Calculated properties

BLYP predicts that Sn2BiSbTe5 [P1] (P1 order with 67% unlike pairs) (remark: doubtful: it includes the strain energy of another functional's geometry) has an E − E(Cm ordering) of 4.917 meV/atom. DFT-r2SCAN predicts that tetragonal Ir$_2$SrP$_2$ [I4/mmm] (+1.5% uniaxial strain along [110]) has a cell volume per atom of 19 Å^3/atom. DFT-PBEsol predicts that hexagonal H$_4$CrNBr$_3$ [P6$_3$] has a maximum atom-resolved spin moment of 3.606 μB. GLLB-SC predicts that Pb3ZnSSe3 [Amm2] (at 1.5 GPa) has a calculated bandgap of 0.9 eV. DFT (LDA) predicts that monoclinic Ni$_3$PdZr$_2$HfP$_4$ [Pm] has a DOS near E$_F$ (about ±0.4 eV) of 0.346 states/eV per atom. rev-vdW-DF2 predicts that TeF6 [Im-3m] (at 6 GPa) has an electron effective mass m* of 0.66 m₀. GW (G₀W₀@r²SCAN) predicts that triclinic Fe$_2$As$_2$N$_3$Br$_3$ [P1] (on the lattice of Fe2P2N3Br3) has a calculated bandgap of 1.6 eV. r²SCAN+rVV10 predicts that monoclinic Pt$_2$Hf$_2$S$_3$Se$_5$ [Pm] has a volumetric mass density of 7.660 g/cc, a mean nearest-neighbor separation of 2.519 angstrom, a length of lattice vector a of 6.352 angstrom, a unit-cell parameter b of 3.669 angstrom, a unit cell dimension c of 11.52 angstrom and a cell angle beta (conventional cell) of 90.04 °. PET-OMat-S (machine-learned potential) predicts that tetragonal AlInSc$_2$N$_4$ [P4mm] has a cell volume per atom of 11 Å^3/atom. DFT (LDA) gives FeCoNi6 [P4/mmm] a net magnetic moment μ of 1.0 μ_B/atom. WC predicts that SrZrBiSbO8 [Cm] (remark: doubtful: it includes the strain energy of another functional's geometry) has a heat of formation of -1.9 eV atom⁻¹. rVV10 gives C16H4F6P2O2 [P-1] a heat of formation of -0.4 eV atom⁻¹.